Formula; Case; Method; Result
α-cristobalite SiO2(101) with 4.9 single silanols per nm²; reaction O-H* + SiMe3(NEt2) → O-SiMe2(NEt2)* + CH4 (first ligand exchange), 1.63 nm² cell; r2SCAN+rVV10; "R(H-C) in the transition-state geometry, new bond 1.13 Å; R(Si-O) in the transition-state geometry, new bond 2.96 Å; d(O–H) at the TS (bond cleaved) 1.85 Å; d(Si–C) at the TS (bond cleaved) 2.49 Å; lower bound on the magnitude of the imaginary frequency at the transition state 56 cm⁻¹"
gaseous AlBrI; name: bromoiodoaluminium; PBE0-D3(BJ)//ωB97X-D3(BJ); adiabatic ionization energy 7.45 eV